Computed values

| formula | space group | case | method | remark | result |
|---|---|---|---|---|---|
| Al | Fm-3m | under a constant hydrostatic pressure of 8 GPa, in tension along [111], other stresses relaxed, stress and strain counted from the hydrostatic state | r2SCAN meta-GGA | - | interatomic distance for the most elongated Al–Al neighbor pair under 12.5% tensile strain 2.967 Å; interatomic distance for the most elongated Al–Al neighbor pair under 15% tensile strain 3.013 Å; interatomic distance for the most elongated Al–Al neighbor pair under 17.5% tensile strain 3.059 Å |
| amorphous HfO2 capacitor with TiN(001) electrodes and 5.2 excess O atoms per nm² | - | O atom (bonded to 1 H at 0.97 Å, 1 Ti at 2.20 Å and 2 Hf at 2.33 to 2.35 Å; bonded to the added H; 2.1 Å into the amorphous HfO2 from the electrode's outer plane) at H on O's site (2.6 Å into the amorphous HfO2 from the electrode's outer plane) in a stack | LAK ΔSCF on r2SCAN geometries | atoms' shifts narrowly missed their lab check; one small model of the interface; the stack has a lower, rebuilt form; atoms move off their sites; the oxide's binding energies are probably too high | O 1s binding energy relative to the Fermi level, calibrated to one measured line 532.04 eV |
| anti-post-perovskite V3PN | - | (101) top surface, current along [10-1], single crystal with fully diffuse surfaces | r2SCAN + a Boltzmann size-effect model | not checked against measurements; its bulk resistivity comes from a calculation that missed its lab check; the mean free path is too short for Boltzmann transport to be reliable | resistivity of a 5 nm wide square wire at 295 K 69.1 micro-ohm cm; resistivity of a 10 nm wide square wire at 295 K 60.5 micro-ohm cm; resistivity of a 20 nm wide square wire at 295 K 56.4 micro-ohm cm |
| an isolated pair of neutral C and Sb atoms | - | lowest electronic state found, head-on collision, by centre-of-mass energy | scalar-relativistic ωB97M-V | not checked against measurements | minimum internuclear distance at a collision energy of 1 eV 1.498 Å; minimum internuclear distance at a collision energy of 3 eV 1.441 Å; minimum internuclear distance at a collision energy of 10 eV 1.313 Å; minimum internuclear distance at a collision energy of 30 eV 1.128 Å; minimum internuclear distance at a collision energy of 100 eV 0.868 Å; minimum internuclear distance at a collision energy of 300 eV 0.642 Å |
| AlHMe2 adsorbed on bare Ge(100), with buckled dimers (p(2×2)) | - | coverage 0.78 per nm², intact | r2SCAN+rVV10 | at best metastable, as a reacted form is lower in r2SCAN+rVV10 | shortest bond from adsorbate Al to surface Ge 2.58 Å; shortest bond from adsorbate C to surface Ge 2.13 Å; maximum change in Al–C bond length upon adsorption 0.287 Å; maximum change in Al–H bond length upon adsorption -0.010 Å; maximum change in C–H bond length upon adsorption 0.010 Å |
| aqueous cleavage of the B-N bond of B(OH)2-NHBH2 (a cluster model of boron nitride) by H3PO4 | - | 3 further explicit waters, etchant at 1 mol/L, associative path | LC-ωPBE-D3(BJ)/SMD//B3LYP-D4 | this method missed its lab check; the change with temperature is unreliable | log10 of the Eyring rate constant per bond (s⁻¹) at 80 °C and 1 M etchant -0.7; log10 of the Eyring rate constant per bond (s⁻¹) at 160 °C and 1 M etchant -0.1 |
| Cu(111) with a single adatom | - | reaction Cu* + HCl(g) + NH3(g) → CuCl(NH3)(g) + 0.5 H2(g) at the added Cu atom (originally bonded to 3 Cu), 1.37 nm² cell | rev-vdW-DF2//r2SCAN+rVV10 | not checked against measurements | energy change of the overall reaction per etched atom -0.66 eV |
| dissociative (e,2e) reaction of gas-phase WCl3Br2 leading to neutral WCl3Br and the Br⁺ ion | - | - | PBE0-D3(BJ)//ωB97X-D3(BJ) | not checked against measurements | thermochemical threshold at 0 K 13.89 eV |
| gas-phase Sn(SiH3)4 fragmentation yielding Sn(SiH3)3 and SiH3 | - | - | ωB97M-V//ωB97X-D3(BJ) | not checked against measurements | D_0 2.75 eV |
| gas-phase oxidative addition RhCp + SiH2Cl2 → Rh(SiH2Cl)CpCl | - | - | ωB97X-D3(BJ) | - | ΔS_rxn at 298 K and 1 bar -161.0 J/(mol K); ZPE correction to ΔH_rxn 6.0 kJ/mol |
| heavily doped InGaZnO4 (R3m) in which 3.1×10²¹ antimony atoms per cm³ replace 25% of the indium atoms | - | crystal with Ga and Zn in separate layers, periodic array of neutral dopants, at the undoped r2SCAN lattice, no spin-orbit coupling | TASK on r2SCAN geometries | not checked against measurements; the conduction band edge is ill-defined | energy shift on doping of the lowest component of the split conduction band minimum -1.680 eV; spectral weight of the lowest CBM-derived level 45 %; E(2nd-lowest split CBM level, doped) − E_CBM(undoped) 0.894 eV; unfolding weight of the second CBM sublevel in order of increasing energy 51 % |
| non-crystalline In–Ga–Zn oxide with [In]:[Ga]:[Zn] = 1:1:2 | - | O atom (neighbours Ga at 1.79 Å (which has 4 O), Zn at 1.86 Å (4 O), Zn at 1.95 Å (3 O); 2.41 Å from the defect) at an O vacancy holding two H (charge 0; as two H on metals; the missing O was bonded to 1 In, 1 Ga and 2 Zn; nearest metals In at 1.9 Å, Zn at 2.4 Å, Zn at 2.4 Å, Ga at 2.7 Å and Zn at 3.4 Å) | r2SCAN meta-GGA | not checked against measurements; a learned potential made the glass; includes a lasting rearrangement of the glass; with the core hole its sign may differ | initial-state O 1s binding energy relative to the average for oxygen in the defect-free film 0.14 eV; initial-state ΔBE(O 1s) vs. the same atom without the defect -0.66 eV |
| rock salt AlN with Ca on 8.33% of the cation sites and Zr on 8.33% of the cation sites | - | stress-free, one quasi-random Al40Ca4Zr4N48 cell | HSE06 on r2SCAN+rVV10 geometries | the same calculation in r2SCAN+rVV10 missed its lab check | energy relative to the wurtzite phase 281.3 meV per formula unit |
| N2H4 adsorbed on Br-precovered Mo(110) with 3.6 Br atoms per nm² | - | 1.12 nm² cell | RPBE//rev-vdW-DF2 | the same calculation in rev-vdW-DF2 missed its lab check on clean surfaces | ΔE_ads (negative for stable adsorption) -0.82 eV; ΔΔE_ads vs. clean surface (positive = weaker binding) 0.09 eV |
| the gas-phase dissociation OsBr4 → OsBr3 + Br | - | - | CCSD(T)//ωB97X-D3(BJ) | not checked against measurements; a ground state's spin is unsure | D_0 2.49 eV |
| heavily doped InGaZnO4 (R3m) in which 3.1×10²¹ cerium atoms per cm³ replace 25% of the gallium atoms | - | crystal with Ga and Zn in separate layers, periodic array of neutral dopants, at the undoped r2SCAN lattice, no spin-orbit coupling | LAK on r2SCAN geometries | the same calculation in HSE06 missed its lab check; dopant states pin the Fermi level, so the carrier count is an estimate | Burstein–Moss shift of the undoped host at the same electron concentration in the rigid-band approximation 0.684 eV; rigid-band electron optical effective mass of the undoped host at equal carrier density 0.345 mₑ; unscreened intraband plasma energy ħω_p of the dopant-free host with the Fermi level rigidly shifted to the same electron density 1.26 eV |